[r2SCAN+rVV10] PtSSe/HfS2 stack with the upper layer slid 1/6 of the long diagonal away from AbC CbA stacking, PtSSe uppermost in S-Pt-Se order from the bottom, site labels read bottom to top with capitals for anions, layers strained to one common lattice, AbC AcB stacking at 1/3 (remark: not checked against measurements): relative stacking energy (AbC AcB set to zero) = 50.49 meV per unit cell, interlayer spacing d (between the facing atomic planes) = 3.358 Å, ΔV (top vacuum − bottom vacuum) = 759.3 mV
[r2SCAN+rVV10] antiparallel bilayer of CdI2-type ZnCl2 on PtS2 in AbC CbA stacking, atomic planes listed from the bottom, A/B/C for anions, layers strained to share one in-plane unit cell (remark: not checked against measurements): relative stacking energy (AbC AcB set to zero) = 57.36 meV per unit cell, interlayer spacing d (between the facing atomic planes) = 3.695 Å, ΔV (top vacuum − bottom vacuum) = 60.1 mV
[r2SCAN+rVV10] bilayer 1T-GeI2 with antiparallel AbC–CbA stacking order, stacking sequence read from the bottom up, capital letters denote anions (remark: not checked against measurements): relative stacking energy (AbC AcB set to zero) = 72.32 meV per unit cell, interlayer spacing d (between the facing atomic planes) = 4.132 Å
[r2SCAN+rVV10] antiparallel bilayer of MgCl2 on PtSe2 with its upper layer shifted 1/6 of the cell's long diagonal from AbC CbA stacking, site labels read bottom to top with capitals for anions, layers strained to one common lattice, AbC AcB stacking at 1/3 (remark: not checked against measurements): relative stacking energy (AbC AcB set to zero) = 33.58 meV per unit cell, interlayer spacing d (between the facing atomic planes) = 3.569 Å, ΔV (top vacuum − bottom vacuum) = 109.9 mV
[optB86b-vdW] heterobilayer of SnSSe over PtSe2, stacked AbC BaC, with atomic planes Se, Sn, S from the bottom up in the upper layer, atomic planes listed from the bottom, A/B/C for anions, layers strained to share one in-plane unit cell (remark: not checked against measurements; sensitive to the choice of valence shells): relative stacking energy (AbC AcB set to zero) = -3.11 meV per unit cell, interlayer spacing d (between the facing atomic planes) = 3.011 Å
[r2SCAN+rVV10] an antiparallel bilayer of MgI2 with its upper layer shifted 5/12 of the cell's long diagonal from AbC CbA stacking, sites lettered from the bottom, anions in capitals, AbC AcB is at 1/3 (remark: not checked against measurements): relative stacking energy (AbC AcB set to zero) = 7.75 meV per unit cell, interlayer spacing d (between the facing atomic planes) = 3.669 Å, ΔV (top vacuum − bottom vacuum) = 2.6 mV
[r2SCAN+rVV10] a bilayer of BiTeCl (Te-Bi-Cl from the bottom) with its upper layer shifted 7/12 of the cell's long diagonal from AbC CbA stacking, sites lettered from the bottom, anions in capitals, AbC AcB is at 1/3 (remark: not checked against measurements): relative stacking energy (AbC AcB set to zero) = 5.12 meV per unit cell, interlayer spacing d (between the facing atomic planes) = 3.134 Å, ΔV (top vacuum − bottom vacuum) = -1894.3 mV
[r2SCAN+rVV10] SnSSe/SnSe2 stack with the upper layer slid 5/12 of the long diagonal away from AbC CbA stacking, SnSSe uppermost in S-Sn-Se order from the bottom, site labels read bottom to top with capitals for anions, layers strained to one common lattice, AbC AcB stacking at 1/3 (remark: not checked against measurements): relative stacking energy (AbC AcB set to zero) = 10.24 meV per unit cell, interlayer spacing d (between the facing atomic planes) = 3.151 Å, ΔV (top vacuum − bottom vacuum) = 254.3 mV
[rev-vdW-DF2] ZrSSe/ZrS2 heterobilayer (ZrSSe on top, ordered S-Zr-Se from the bottom) at the midpoint between the AbC AcB and AbC BaC stackings, atomic planes listed from the bottom, A/B/C for anions, layers strained to share one in-plane unit cell (remark: not checked against measurements; sensitive to the choice of valence shells): relative stacking energy (AbC AcB set to zero) = 11.24 meV per unit cell, interlayer spacing d (between the facing atomic planes) = 3.070 Å
[r2SCAN+rVV10] an antiparallel bilayer of CdCl2 on ZrSe2 with its upper layer shifted 5/6 of the cell's long diagonal from AbC CbA stacking, sites lettered from the bottom, anions in capitals, strained to a common lattice, AbC AcB is at 1/3 (remark: not checked against measurements): relative stacking energy (AbC AcB set to zero) = 44.15 meV per unit cell, interlayer spacing d (between the facing atomic planes) = 3.460 Å, ΔV (top vacuum − bottom vacuum) = 68.4 mV
[r2SCAN+rVV10] heterobilayer of PtSSe over SnS2, stacked AbC BaC, with atomic planes Se, Pt, S from the bottom up in the upper layer, atomic planes listed from the bottom, A/B/C for anions, layers strained to share one in-plane unit cell (remark: not checked against measurements): relative stacking energy (AbC AcB set to zero) = 11.02 meV per unit cell, interlayer spacing d (between the facing atomic planes) = 3.153 Å, ΔV (top vacuum − bottom vacuum) = -855.8 mV, ω_shear (rigid layers) = 14.8 cm^-1, layer-breathing phonon frequency with the layers treated as rigid = 27.0 cm^-1, Δne transferred from the lower to the upper layer = 2.83 ×10¹² cm⁻²
[LDA] bilayer 1T-CdCl2 with antiparallel AbC–CbA stacking order, stacking sequence read from the bottom up, capital letters denote anions (remark: not checked against measurements): relative stacking energy (AbC AcB set to zero) = 45.61 meV per unit cell, interlayer spacing d (between the facing atomic planes) = 3.527 Å
[r2SCAN+rVV10] PtSSe on PtSe2 with the S plane at the interface (S-Pt-Se upward), AbC CbA stacking, atomic planes listed from the bottom, A/B/C for anions, layers strained to share one in-plane unit cell (remark: not checked against measurements): relative stacking energy (AbC AcB set to zero) = 107.86 meV per unit cell, interlayer spacing d (between the facing atomic planes) = 3.782 Å, ΔV (top vacuum − bottom vacuum) = 640.5 mV
[optB86b-vdW] SnSSe/ZrS2 heterobilayer (SnSSe on top, ordered S-Sn-Se from the bottom) at the midpoint between the AbC AcB and AbC BaC stackings, atomic planes listed from the bottom, A/B/C for anions, layers strained to share one in-plane unit cell (remark: not checked against measurements; sensitive to the choice of valence shells): relative stacking energy (AbC AcB set to zero) = 19.53 meV per unit cell, interlayer spacing d (between the facing atomic planes) = 3.068 Å